Calculated properties

1. scandium cobalt silicide (Sc2CoSi2) (Pbam, orthorhombic): r2SCAN meta-GGA plasma energy 2.04 eV, root-mean-square Fermi velocity 2.28 ×10⁵ m/s, resistivity–mean free path product (ρλ) 29.4 ×10⁻¹⁶ Ω m², smallest intraband plasma frequency 1.53 eV, highest plasma frequency ω_p in any direction 2.27 eV, product of bulk resistivity and mean free path (ρ_0λ) along the optimal axis 23.0 ×10⁻¹⁶ Ω m²
2. magnesium iridium phosphide (Mg2Ir2P) (P4/mbm, tetragonal): r2SCAN meta-GGA interband ε_2 at 3 eV 13, interband ε_2 at 5 eV 7.3
3. LiGeS (P-3m1, trigonal): r2SCAN meta-GGA minimum Ge–S interatomic distance 2.23 Å, minimum Li–S interatomic distance 2.41 Å
4. Sn6PSe3S2 (C2/m, monoclinic): r²SCAN+rVV10 real part ε_1 of the complex permittivity for 633 nm light 18, imaginary part of the dielectric constant at a wavelength of 633 nm 33
5. europium copper fluoride (EuCuF6) (R-3, rhombohedral): r2SCAN meta-GGA energy above hull (E_hull) 60 meV/atom, energy of cohesion 4.19 eV per atom, crystallographic density D_x 4.88 g cm⁻³
6. ZrAgGa intermetallic (P-62m, hexagonal): r2SCAN meta-GGA plasma energy 2.02 eV, root-mean-square Fermi velocity 3.24 ×10⁵ m/s, resistivity–mean free path product (ρλ) 42.4 ×10⁻¹⁶ Ω m², smallest intraband plasma frequency 1.68 eV, highest plasma frequency ω_p in any direction 2.56 eV, product of bulk resistivity and mean free path (ρ_0λ) along the optimal axis 29.5 ×10⁻¹⁶ Ω m²
7. Mn2TiGa intermetallic (P4/mmm, tetragonal): r2SCAN meta-GGA reflectance at a wavelength of 450 nm 49 %, reflectance at a wavelength of 550 nm 55 %, reflectance at a wavelength of 633 nm 55 %, reflectance at a wavelength of 650 nm 55 %
8. Ti2Pt9Zn intermetallic (P4/mmm, tetragonal): r2SCAN meta-GGA plasma energy 3.64 eV, root-mean-square Fermi velocity 3.72 ×10⁵ m/s, resistivity–mean free path product (ρλ) 15.5 ×10⁻¹⁶ Ω m², smallest intraband plasma frequency 3.58 eV, highest plasma frequency ω_p in any direction 3.67 eV, product of bulk resistivity and mean free path (ρ_0λ) along the optimal axis 14.9 ×10⁻¹⁶ Ω m²
9. manganese nickel copper antimonide (Mn2NiCuSb2) (R3m, rhombohedral): r2SCAN meta-GGA saturation magnetic polarisation J_s 0.98 T, spin polarisation P(E_F) 99 %
10. NH4V3O7 (P-1, triclinic): r²SCAN+U+rVV10 saturation magnetic polarisation J_s 0.16 T
11. Cu2AuGa intermetallic (P4/mmm, tetragonal): r2SCAN meta-GGA number of 3d electrons per copper atom in filled states 9.8, band center ε_3d − E_F of occupied Cu states -3.13 eV, number of 5d electrons per gold atom in filled states 9.6, band center ε_5d − E_F of occupied Au states -5.54 eV, number of 4s electrons per gallium atom in filled states 1.4, band center ε_4s − E_F of occupied Ga states -7.11 eV
12. YPd2Ag3 (P6/mmm): r2SCAN meta-GGA plasma energy 5.14 eV, root-mean-square Fermi velocity 7.36 ×10⁵ m/s, resistivity–mean free path product (ρλ) 14.4 ×10⁻¹⁶ Ω m², smallest intraband plasma frequency 4.44 eV, highest plasma frequency ω_p in any direction 6.31 eV, product of bulk resistivity and mean free path (ρ_0λ) along the optimal axis 10.1 ×10⁻¹⁶ Ω m²
13. thallium uranium neptunium selenide (Tl3U2NpSe6) (C2/m, monoclinic): r²SCAN+rVV10 U magnetic moment 2.62 μ_B, Np magnetic moment 3.77 μ_B
14. GdScH2Cl4 (P-6m2, hexagonal): r²SCAN+rVV10 net spin moment 0.00 Bohr magnetons per atom
15. Cs3LuSb2O6 (P-3m1, trigonal): r²SCAN shifted to the HSE06 gap direct optical absorption onset E_onset at 1 μm⁻¹ 3.83 eV, calculated blueshift of the absorption onset from the bandgap 0.13 eV, direct optical absorption onset E_onset at 10 μm⁻¹ 4.40 eV, direct contribution to the absorption coefficient at 589 nm 0.00 per μm, ideal PCE at 0.5 μm absorber thickness (direct transitions only) 0.2 %
16. barium calcium tin oxide (Ba3CaSn2O6) (P-3m1, trigonal): r²SCAN shifted to the HSE06 gap direct optical absorption onset E_onset at 1 μm⁻¹ 2.88 eV, calculated blueshift of the absorption onset from the bandgap 0.31 eV, direct optical absorption onset E_onset at 10 μm⁻¹ 2.96 eV, direct contribution to the absorption coefficient at 589 nm 0.00 per μm, ideal PCE at 0.5 μm absorber thickness (direct transitions only) 5.3 %
17. Tl2CaThTe4 (P2/m): r²SCAN+rVV10 minimum Th–Te interatomic distance 3.10 Å, minimum Ca–Te interatomic distance 3.18 Å, minimum Tl–Te interatomic distance 3.41 Å
18. ScPd4Au (Cmmm): r2SCAN meta-GGA cell volume per atom 15.9 Å³ per atom
19. LaGa4 intermetallic (Imma, orthorhombic): r2SCAN meta-GGA principal EFG component V_zz at the La site 0.43 ×10²¹ V/m², electric field gradient asymmetry η at the lanthanum nucleus 0.49, absolute value of the nuclear quadrupole coupling constant of lanthanum 2.13 MHz, frequency of the uppermost La NQR line 0.446 MHz
20. Bi3SbO7 (P-1, triclinic): r2SCAN meta-GGA energy separation between the two highest valence bands 0.08 eV
21. LaNb3O9 (C2/m): r2SCAN meta-GGA energy separation between the two highest valence bands 0.05 eV
22. copper tungsten oxide (Cu2WO5) (C2/m, monoclinic): HSE06 hybrid DFT magnitude of the largest Cu magnetic moment within atomic spheres 0.75 μ_B, magnitude of the largest O magnetic moment within atomic spheres 0.17 μ_B
23. BaSr2Pd2 intermetallic (P4/mbm, tetragonal): r2SCAN meta-GGA DOS(E_F) 0.25 per eV per atom
24. ScTaRu2 intermetallic (P4/mmm, tetragonal): r2SCAN meta-GGA color coordinate L* 78, a* value -1, b* value 2, C* 2